{"formula": "melilite-type Ba2FeGe2O7", "case": "point defect Bi_Ge, 1 in 8", "xc": "DFT-r2SCAN", "total magnetic moment per cell [μ_B]": 17, "largest single-site spin moment (m_max) [μ_B]": 3.591}